Simulation summary

CdPbF6 (space group R-3) (at 6 GPa) was studied in PBEsol+U, where its computed smallest direct gap equals 2.512 eV.
C12H14Cl2N2O8 (space group P-1) was studied in GW (G₀W₀@r2SCAN), where its computed smallest direct gap equals 6.230 eV.